Computed values

cubic Y2O3 (Ia-3), Ge on Y's site next to Si on Y's site, charge 0, C1 symmetry by HSE06 at r2SCAN's lattice -> mean separation of the defect's silicon atom from 4 neighbouring oxygen atoms 1.676 Å